Calculated properties

With GFN1-xTB (tight binding), we obtain for Si7C (P-4m2) a cell volume per atom of 19 A^3/atom.

With N12, we obtain for ZrTiZn (I4mm, tetragonal) a cell volume per atom of 18 A^3/atom.

With HSE, we obtain for WSiO4 (I41md) a computed band-gap energy of 1.9 eV.

With r²SCAN, we obtain for ordered Cd0.5Zn0.5S0.75Te0.25 (R3m, rhombohedral) a ΔHf of -0.7 eV/atom.

With r²SCAN, we obtain for CsRbThSrS4 (P2/m) a computed band-gap energy of 2.7 eV.

Calculations on Ca4TeSeF4 (Cmmm, orthorhombic) (+1% (001) biaxial strain) with PET-OMAD-S (machine-learned potential) (remark: without LO-TO splitting) yield a highest phonon wavenumber at q = 0 (without LO–TO splitting) of 358 cm⁻¹.

Calculations on Li2AgBiBr6 (R3, rhombohedral) with DFT-LDA yield a computed lowest direct band-gap energy E_dir of 2.639 eV.

Calculations on YLiO2 (R-3m, rhombohedral) with MACE-MPA-0 (machine-learned potential) yield a wavenumber of the lowest-lying optical phonon at the Brillouin zone centre (negative if imaginary) of 144.9 cm⁻¹.